Simulation summary

Crystal & Symmetry & System & Method & Remark & Result \\
\hline
AlNi & Pm-3m, #221 & freestanding (111) thin film (t = 3.06 nm), 37 atomic planes, top and bottom surfaces terminated by aluminum & DFT-r2SCAN & not checked against measurements & energy per atom relative to the bulk crystal at 0 K (excess atoms referenced to Al metal) 0.078 eV atom⁻¹; excess energy per unit nominal surface area at 0 K with metallic aluminum as the reference for surplus atoms 1.63 J m-2 \\
Ir & Fm-3m, #225 & freestanding (100) thin film (t = 1.35 nm), 7 monolayers & RPBE on rescaled r²SCAN geometries & not checked against measurements & energy ΔE above the bulk crystalline phase (T = 0 K) 0.355 eV atom⁻¹; (E − E$_{bulk}$)/A at 0 K (A the nominal surface area) 2.63 J m-2 \\
Cu & Fm-3m, #225 & free-standing wire, 1.02 nm across and running along [110],, 18 atoms per unit cell & DFT-r2SCAN & not checked against measurements & energy ΔE above the bulk crystalline phase (T = 0 K) 0.501 eV atom⁻¹; (E − E$_{bulk}$)/A at 0 K (A the nominal surface area) 1.79 J m-2 \\
AlIr & Pm-3m, #221 & freestanding (110) thin film (t = 0.21 nm), 1 monolayer & DFT-r2SCAN & not checked against measurements; magnetic here, unlike the bulk, perhaps spuriously & energy ΔE above the bulk crystalline phase (T = 0 K) 1.821 eV atom⁻¹; (E − E$_{bulk}$)/A at 0 K (A the nominal surface area) 2.30 J m-2 \\
MoSi$_2$ & I4/mmm, #139 & free-standing wire, 0.58 nm across and running along [110],, modeled as a periodic Mo$_3$Si$_6$ cell of 9 atoms & DFT-r2SCAN & not checked against measurements; partly reconstructed from the ideal cut & energy ΔE above the bulk crystalline phase (T = 0 K) 1.379 eV atom⁻¹; (E − E$_{bulk}$)/A at 0 K (A the nominal surface area) 2.40 J m-2 \\
VSi2 & P6222 & free-standing 0.84 nm thick (0001) film, 4 atomic layers & PBEsol on rescaled r²SCAN geometries & not checked against measurements & energy ΔE above the bulk crystalline phase (T = 0 K) 0.440 eV atom⁻¹; (E − E$_{bulk}$)/A at 0 K (A the nominal surface area) 2.39 J m-2 \\
TaN & P-6m2 & free-standing 1.76 nm thick (11-20) film, 12 atomic layers & RPBE on rescaled r²SCAN geometries & not checked against measurements & energy ΔE above the bulk crystalline phase (T = 0 K) 0.220 eV atom⁻¹; (E − E$_{bulk}$)/A at 0 K (A the nominal surface area) 2.84 J m-2 \\
NiSi2 & Fm-3m & free-standing 1.02 nm diameter [110] nanowire, 24 atoms per repeat, as Ni8Si16 & DFT-r2SCAN & not checked against measurements & energy ΔE above the bulk crystalline phase (T = 0 K) 0.489 eV atom⁻¹; (E − E$_{bulk}$)/A at 0 K (A the nominal surface area) 1.54 J m-2 \\
W & Im-3m & free-standing 0.8 nm diameter [110] nanowire, 14 atoms per repeat & RPBE on rescaled r²SCAN geometries & not checked against measurements & energy ΔE above the bulk crystalline phase (T = 0 K) 1.750 eV atom⁻¹; (E − E$_{bulk}$)/A at 0 K (A the nominal surface area) 3.44 J m-2 \\
AlRu & Pm-3m, #221 & free-standing wire, 0.8 nm across and running along [110],, modeled as a periodic Al$_8$Ru$_8$ cell of 16 atoms & RPBE on rescaled r²SCAN geometries & not checked against measurements & energy ΔE above the bulk crystalline phase (T = 0 K) 1.031 eV atom⁻¹; (E − E$_{bulk}$)/A at 0 K (A the nominal surface area) 2.43 J m-2 \\
WSi2 & I4/mmm & free-standing 1.78 nm thick (101) film, 18 atomic layers, both faces Si-terminated and cut 0.99 Å above the next W layer & PBEsol on rescaled r²SCAN geometries & not checked against measurements & energy ΔE above the bulk crystalline phase (T = 0 K) 0.228 eV atom⁻¹; (E − E$_{bulk}$)/A at 0 K (A the nominal surface area) 2.43 J m-2 \\
TiN & Fm-3m, #225 & freestanding (110) thin film (t = 1.2 nm), 8 monolayers & RPBE on rescaled r²SCAN geometries & not checked against measurements & energy ΔE above the bulk crystalline phase (T = 0 K) 0.240 eV atom⁻¹; (E − E$_{bulk}$)/A at 0 K (A the nominal surface area) 2.38 J m-2 \\
ScAl$_3$ & Pm-3m, #221 & free-standing wire, 0.46 nm across and running along [100],, modeled as a periodic Al$_3$Sc cell of 4 atoms & RPBE on rescaled r²SCAN geometries & not checked against measurements & energy ΔE above the bulk crystalline phase (T = 0 K) 1.474 eV atom⁻¹; (E − E$_{bulk}$)/A at 0 K (A the nominal surface area) 1.56 J m-2 \\
NiSi & Pnma & free-standing 1.5 nm diameter [100] nanowire, 76 atoms per repeat, as Ni38Si38 & PBEsol on rescaled r²SCAN geometries & not checked against measurements & energy ΔE above the bulk crystalline phase (T = 0 K) 0.394 eV atom⁻¹; (E − E$_{bulk}$)/A at 0 K (A the nominal surface area) 2.00 J m-2 \\